the reaction Si2H6* + Cl* → SiH3SiH2* + HCl* on Si-terminated CoSi2(111) precovered with 9.0 Cl per nm² (1.12 nm² cell) was studied in rev-vdW-DF2 (remark: the barrier may be too high, as the path starts above the reactants' lowest state; the surface itself rearranges; the layer rearranges into a higher form than its reference, and a lower one may exist; may include a further rebuilding of the surface), where its Si-H bond length in the transition state (breaking bond) equals 1.78 Å, its H–Cl distance in the transition state, forming bond equals 1.64 Å, its ν‡ (magnitude of the imaginary frequency, fixed slab) equals 785 cm^-1, its q_Bader(ads) at the TS equals -0.24 e and its E_ZPE(TS) − E_ZPE(IS) equals -0.08 eV.
the reaction SiH4* + I* → SiH3* + HI* on Si-terminated Mo5Si3(110) was studied in rev-vdW-DF2 (remark: the barrier may be too low, as DFT didn't follow the whole path; a much lower path may exist), where its Si-H bond length in the transition state (breaking bond) equals 2.04 Å, its H–I distance in the transition state, forming bond equals 1.80 Å, its ν‡ (magnitude of the imaginary frequency, fixed slab) equals 274 cm^-1, its q_Bader(ads) at the TS equals -0.09 e and its E_ZPE(TS) − E_ZPE(IS) equals -0.11 eV.
Within rev-vdW-DF2, SiH3CH3(ads) → SiH2CH3(ads) + H(ads) on TiSi2(111) (C54 phase, Si termination, F precoverage 15.4 nm⁻²) (1.36 nm² cell) (remark: the layer has a lower arrangement that the search missed; the surface itself rearranges; counts from the reactant's rearranged layer; the top may be too high, as its layer is in a higher form than the reactant's; may include a further rebuilding of the surface) is found to have a Si-H bond length in the transition state (breaking bond) of 1.95 Å, a ν‡ (magnitude of the imaginary frequency, fixed slab) of 203 cm^-1, a q_Bader(ads) at the TS of -0.07 e and an E_ZPE(TS) − E_ZPE(IS) of -0.02 eV.
the reaction SiH(CH3)3* → Si(CH3)3* + H* on Mo(110) precovered with 10.7 Si per nm² (1.12 nm² cell) was studied in rev-vdW-DF2, where its Si-H bond length in the transition state (breaking bond) equals 1.70 Å, its ν‡ (magnitude of the imaginary frequency, fixed slab) equals 128 cm^-1, its q_Bader(ads) at the TS equals -0.11 e and its E_ZPE(TS) − E_ZPE(IS) equals -0.07 eV.
SiH3N(CH3)2* dissociation to SiH2N(CH3)2* + H* on the (111) face of Si-terminated NiSi2 carrying 7.8 CO per nm² (1.15 nm² cell) was studied in rev-vdW-DF2 (remark: the layer has a lower arrangement that the search missed; the layer is metastable), where its Si-H bond length in the transition state (breaking bond) equals 1.90 Å, its ν‡ (magnitude of the imaginary frequency, fixed slab) equals 587 cm^-1, its q_Bader(ads) at the TS equals -0.06 e and its E_ZPE(TS) − E_ZPE(IS) equals -0.03 eV.
Within rev-vdW-DF2, cyclo[C(CH3)(SiH)CHCHCHCH]* → cyclo[C(CH3)(Si)CHCHCHCH]* + H* on the Sc/Si-terminated ScSi(010) surface (axes c < a < b) is found to have a Si-H bond length in the transition state (breaking bond) of 2.64 Å, a ν‡ (magnitude of the imaginary frequency, fixed slab) of 377 cm^-1, a q_Bader(ads) at the TS of -1.30 e and an E_ZPE(TS) − E_ZPE(IS) of -0.08 eV.
Within rev-vdW-DF2, the reaction SiH2I2* → SiHI2* + H* on Si-terminated tetragonal WSi2(112) precovered with 14.5 Si per nm² (1.24 nm² cell) (remark: the surface itself rearranges; the layer rearranges into a lower form than its reference; the search may have missed a lower arrangement of the layer) is found to have a Si-H bond length in the transition state (breaking bond) of 1.58 Å, a ν‡ (magnitude of the imaginary frequency, fixed slab) of 107 cm^-1, a q_Bader(ads) at the TS of -0.23 e and an E_ZPE(TS) − E_ZPE(IS) of -0.05 eV.
SiHF2(ads) → SiF2(ads) + H(ads) on the Pt(111) surface was studied in rev-vdW-DF2 (remark: the saddle is mainly another motion than the bond's breaking), where its Si-H bond length in the transition state (breaking bond) equals 1.51 Å, its ν‡ (magnitude of the imaginary frequency, fixed slab) equals 51 cm^-1, its q_Bader(ads) at the TS equals 0.54 e and its E_ZPE(TS) − E_ZPE(IS) equals -0.02 eV.
the elementary step Si2H6* → SiH3SiH2* + H* on tetragonal MoSi2(112) (Si termination) with C6H6 pre-adsorbed at 1.8 per nm² (1.65 nm² cell) was studied in rev-vdW-DF2 (remark: DFT didn't follow the whole path), where its Si-H bond length in the transition state (breaking bond) equals 1.59 Å, its ν‡ (magnitude of the imaginary frequency, fixed slab) equals 185 cm^-1, its q_Bader(ads) at the TS equals -0.23 e and its E_ZPE(TS) − E_ZPE(IS) equals -0.08 eV.
the reaction SiH2Cl2* → SiHCl2* + H* on Si-terminated IrSi(011) (axes b < a < c) precovered with 4.4 PF3 per nm² (1.57 nm² cell) was studied in rev-vdW-DF2, where its Si-H bond length in the transition state (breaking bond) equals 1.63 Å, its ν‡ (magnitude of the imaginary frequency, fixed slab) equals 80 cm^-1, its q_Bader(ads) at the TS equals 0.07 e and its E_ZPE(TS) − E_ZPE(IS) equals -0.02 eV.